DFT results

AgRu(SO4)2 in C2/m by hybrid DFT (HSE06) → electronic part of the relative permittivity (εel) 3.30, refractive index 1.82, birefringence magnitude 0.133, below-gap reflectance 0.084, electronic polarizability αe 15.8 Å³ per formula unit
CdIn2SiAs4 in I-42m, electrons as charge carriers by HSE06 + SOC → (S²σ/τ)_max at T = 900 K subject to abs(S) ≥ 100 μV/K 4.8 ×10¹⁰ W/(m K² s)